Calculated properties

In the lab, FeB (Pnma) shows a work function of 3.6 eV. We ran GGA-PBE on a (001) slab of β-FeB (space group Pnma) (slab thickness = 5.9 Å) and found that its work function is 4.7 eV.